Calculations on rhombohedral CdIn₄P₄Se in R3m with HSE06 yield a calculated least direct gap of 1.19 eV and a calculated band gap with spin-orbit coupling of 1.14 eV.

Calculations on cubic Li₃Sb in Fm3̄m with r2SCAN yield a bulk modulus of 34 GPa.

With r2SCAN, we obtain for the (001) surface of BaCu2O2 in I41/amd a surface energy of 0.77 J/m2.

With r2SCAN+rVV10, we obtain for the (0 0 1) surface plane of monoclinic AuW₇Se₁₆ in Cm a surface energy of 0.19 J/m2.

With r2SCAN, we obtain for orthorhombic Nd₃Ag₄Sn₄ in Immm a volume of 24.3 Å³/atom.

Calculations on triclinic Ca₄Zr₄Ge₇RuO₂₈ in P1 with r2SCAN yield a density of 4.42 g/cm³, an energy above competing phases of 48 meV/atom and a cohesive energy of 5.86 eV/atom.

With r2SCAN, we obtain for the (1 2 0) surface plane of triclinic VMo₁₂Si₂₃ in P1 a surface energy of 2.00 J/m2.

Calculations on hexagonal Laves phase MgIr₂ with r2SCAN yield a density of 14.00 g/cm³, an energy above competing phases of 16 meV/atom, a cohesive energy of 5.64 eV/atom and a states at Fermi level of 0.73 per eV per atom.

Calculations on trigonal AgSbTeO₆ in P3̄1c with HSE06 yield a calculated least direct gap of 1.90 eV.

Calculations on the (1 1 1) surface plane of triclinic Hf₂ON₂ in P1 with r2SCAN yield a surface energy of 1.52 J/m2.

With r2SCAN+rVV10, we obtain for monoclinic Sn₂OF₂ in C2/m a magnetic moment of 0.00 μB/atom.

With r2SCAN+rVV10, we obtain for monoclinic Ba₂Cu₂Cd₂S₅ in C2/m a magnetic moment of 0.00 μB/atom.

Calculations on Ca2NiTeO6 in P21/c with r2SCAN+U yield a magnetic moment of 0.00 μB/atom.

Calculations on hexagonal GdPd₂Al₃ in P6/mmm with r2SCAN yield a surface energy of the lowest termination of the easiest face of 1.27 J/m².

With r2SCAN, we obtain for tetragonal LaHfPd₆ in P4/mmm a volume of 17.1 Å³/atom.

With r2SCAN, we obtain for stannite Cu₂ZnSiTe₄ an electronic permittivity by r2SCAN of 11.11.

With r2SCAN, we obtain for the (0 4 1) surface plane of orthorhombic NbNi₂Ir in Cmcm (spin polarization neglected) a work function of 4.84 eV.

Experimentally, Na2Ti3O7 (P21/m) has an optical gap of 3.7 eV (pristine, undoped, UV-vis diffuse reflectance). Calculations on monoclinic Na₂Ti₃O₇ in P2₁/m with r2SCAN yield a calculated least direct gap of 3.59 eV.

In the lab, CaIn2O4 (Pnma) shows a band gap of 3.2 eV (powder, approximate, RuO2-loaded photocatalyst). Calculations on orthorhombic CaIn₂O₄ in Pnma with HSE06 yield a calculated least direct gap of 3.53 eV.

Calculations on La7Ti8MoSb8O48 in P312 with r2SCANh (remark: the magnetic order is undecided) yield a largest atomic moment of 1.95 μB and a magnetisation of 0.04 T.

Calculations on the (100) surface of rock-salt RbBr in Fm-3m with r2SCAN yield an ionization potential of 6.13 eV.

With r2SCAN+rVV10, we obtain for the (1 0 1) surface plane of defect chalcopyrite HgGa₂Se₄ in I4̄ a surface energy of 0.52 J/m2.

Calculations on ZrTaN in P4/nmm with r2SCAN yield a volume of 14.2 Å³/atom.

With r2SCAN+rVV10, we obtain for Sc3InO6 in R-3 a shear modulus of 75 GPa and a Young's modulus of 199 GPa.

Calculations on the (310) surface of Hf3Ge in P42/n with r2SCAN+rVV10 yield a work function of 3.65 eV.

Calculations on FeGeSi30 in P1 with r2SCAN yield a density of 2.51 g/cm³, an energy above competing phases of 107 meV/atom and a cohesive energy of 4.56 eV/atom.

Calculations on the (101) surface of Bi2In4Se9 in P21/m with r2SCAN+rVV10 yield a surface energy of 0.33 J/m2.

Calculations on the (100) surface of Y2Te3 in Fddd with r2SCAN+rVV10 yield a surface energy of 0.51 J/m2.

Calculations on monoclinic LaTh₃S₄ in C2/m with r2SCAN yield an elongation of the equilibrium shape of 1, a flatness of the equilibrium shape of 1.011, a mean surface energy of the equilibrium shape of 0.83 J/m², a formation energy of a 5 nm particle of -1.947 eV per atom and a sphericity of the equilibrium shape of 0.81.

Calculations on tetragonal Ba₄ZrO₆ in I4/mmm with HSE06 yield a calculated least direct gap of 3.85 eV.

Calculations on tetragonal NiNb₂O₆ in P4₂/mnm with HSE06 yield a largest atomic moment of 1.72 μB, a magnetisation of 0.00 T and a lead of parallel spins over the best other order of -4 meV per magnetic atom.

Calculations on the (02-21) surface of InSnSb in P3m1 with r2SCAN+rVV10 yield a surface energy of 0.56 J/m2.